r2SCAN gives CaRb3F6 (P-1, #2) a nearest-neighbour F–F distance of 1.99 Å, a distance between the nearest calcium and fluorine atoms of 2.20 Å and a distance between the nearest rubidium and fluorine atoms of 2.74 Å.

r2SCAN+rVV10 gives BiZnAu (Cmcm, #63) a distance between the nearest gold and zinc atoms of 2.68 Å and a distance between the nearest zinc and bismuth atoms of 2.97 Å.

r2SCAN gives SnPt2Pu2 (P4/mbm, #127) a nearest-neighbour Pt–Pt distance of 2.82 Å, a distance between the nearest plutonium and platinum atoms of 2.86 Å and a distance between the nearest platinum and tin atoms of 3.05 Å.

r2SCAN predicts that HfAgB (P-3m1) has a nearest-neighbour B–B distance of 1.81 Å, a distance between the nearest hafnium and boron atoms of 2.47 Å and a nearest-neighbour Ag–Ag distance of 2.90 Å.